Simulation summary

* SrGeN2 (P4/nmm): AM05 (remark: doubtful) density of electronic states g(E) within roughly 0.2 eV on either side of the Fermi level 0.190 states/eV per atom
* ZrRuPdSi2 (I-4m2): PBE density of electronic states g(E) within roughly 0.2 eV on either side of the Fermi level 0.439 states/eV per atom, ħω_p (directional average) 4.711 eV, ωp (basal plane) 4.055 eV, Drude plasma frequency for light polarized along c 5.806 eV, ⟨ρλ⟩ (orientational average) 12.80 10⁻¹⁶ Ω m², in-plane ρλ product 16.33 10⁻¹⁶ Ω m²
* WC-type MoN (P-6m2), -1% uniaxial strain along [1-100]: PBE density of electronic states g(E) within roughly 0.2 eV on either side of the Fermi level 0.556 states/eV per atom, mean Fermi speed 6.186 10⁵ m/s, E(ε) − E(0) 1.714 meV/atom, uniaxial stress (tension positive) -5.357 GPa
* body-centered cubic Au: PBE density of electronic states g(E) within roughly 0.2 eV on either side of the Fermi level 0.291 states/eV per atom, mean Fermi speed 13.75 10⁵ m/s, elastic constant C11 131.3 GPa, elastic constant C12 140.9 GPa, elastic constant C44 55.22 GPa